Computed values

According to r²SCAN, the carbon interstitial (C_i) in c-BN has a d_min(C–N), q = +2 of 1.35 angstrom, a d_min(C–N), q = +1 of 1.23 angstrom, a d_min(C–N), q = 0 of 1.26 angstrom, a d_min(C–N), q = -1 of 1.31 angstrom and a d_min(C–N), q = -2 of 1.33 angstrom.

At the DD-RSH-CAM level, a carbon-for-gallium substitution (C_Ga) in Al7GaN8 [Cm] (atomically ordered alloy) shows a d_min(C–N), q = +1 of 1.56 angstrom, an off-centre displacement of the C atom at charge +1 of 0.01 angstrom, a d_min(C–N), q = 0 of 1.48 angstrom, an off-centre displacement of the C atom at charge 0 of 0.63 angstrom, a d_min(C–N), q = -1 of 1.56 angstrom and an off-centre displacement of the C atom at charge -1 of 0.97 angstrom.